First-principles data

1. Lu2CoGa3 (P-3m1): r2SCAN+rVV10 maximum local magnetic moment 1.61 μB, absolute value of the spin polarization at EF 0.00 %
2. ilmenite iron(II) titanate: DFT-HSE06 maximum local magnetic moment 3.45 μB, volume magnetization μ0M 0.00 T, energy of the lowest non-ferromagnetic order relative to the ferromagnetic state -8 meV per magnetic atom; vs expt.: ordered moment = 4 μB (ilmenite, for Fe)
3. Gd3YO6 (Ia-3): r2SCAN+rVV10 maximum local magnetic moment 6.85 μB, volume magnetization μ0M 0.00 T, energy of the lowest non-ferromagnetic order relative to the ferromagnetic state -5 meV per magnetic atom
4. ScCrTeO6 (P321): DFT-r2SCAN (remark: the magnetic order is undecided) maximum local magnetic moment 2.42 μB, volume magnetization μ0M 0.12 T, energy of the lowest non-ferromagnetic order relative to the ferromagnetic state -5 meV per magnetic atom
5. Ni47PdCu16 (I4/mmm): DFT-r2SCAN (remark: the magnetic order is undecided) maximum local magnetic moment 0.62 μB, volume magnetization μ0M 0.45 T, absolute value of the spin polarization at EF 60 %
6. Ca2NiTeO6 (P21/c): r2SCAN+U maximum local magnetic moment 1.71 μB, volume magnetization μ0M 0.00 T, energy of the lowest non-ferromagnetic order relative to the ferromagnetic state -5 meV per magnetic atom
7. RbTi2OSe2 (P4/mmm): DFT-r2SCAN maximum local magnetic moment 0.67 μB, volume magnetization μ0M 0.00 T, absolute value of the spin polarization at EF 0.00 %, energy of the lowest non-ferromagnetic order relative to the ferromagnetic state -31 meV per magnetic atom
8. Cd11Zn4IrTe16 (I-42m): r2SCAN+rVV10 maximum local magnetic moment 1.33 μB, volume magnetization μ0M 0.00 T, energy of the lowest non-ferromagnetic order relative to the ferromagnetic state -16 meV per magnetic atom
9. GdB2O4(OH) (P21): DFT-r2SCAN maximum local magnetic moment 6.86 μB, volume magnetization μ0M 0.00 T, energy of the lowest non-ferromagnetic order relative to the ferromagnetic state -1 meV per magnetic atom
10. PaVB4 (Pbam): DFT-r2SCAN maximum local magnetic moment 0.69 μB, volume magnetization μ0M 0.00 T, absolute value of the spin polarization at EF 0.00 %, energy of the lowest non-ferromagnetic order relative to the ferromagnetic state -32 meV per magnetic atom
11. La2N (R-3m): optB86b-vdW (remark: the magnetic order is undecided) maximum local magnetic moment 0.03 μB, volume magnetization μ0M 0.04 T, absolute value of the spin polarization at EF 6 %
12. Mn4Fe3Ga2 (P-1): DFT-r2SCAN maximum local magnetic moment 3.53 μB, volume magnetization μ0M 0.00 T, absolute value of the spin polarization at EF 0.00 %, energy of the lowest non-ferromagnetic order relative to the ferromagnetic state -6 meV per magnetic atom
13. Fe7Si4O16 (P21/c): DFT-r2SCAN maximum local magnetic moment 3.71 μB, volume magnetization μ0M 0.00 T, energy of the lowest non-ferromagnetic order relative to the ferromagnetic state -38 meV per magnetic atom
14. Ca3Hg (Pnma): DFT-r2SCAN (remark: the magnetic order is undecided) maximum local magnetic moment 0.11 μB, volume magnetization μ0M 0.00 T, absolute value of the spin polarization at EF 52 %
15. La2NiRuO6 (P21/c): DFT-r2SCAN maximum local magnetic moment 1.57 μB, energy of the lowest non-ferromagnetic order relative to the ferromagnetic state -11 meV per magnetic atom
16. Ca3Pt2Ga (Fd-3m): DFT-r2SCAN maximum local magnetic moment 0.05 μB, volume magnetization μ0M 0.05 T, absolute value of the spin polarization at EF 4 %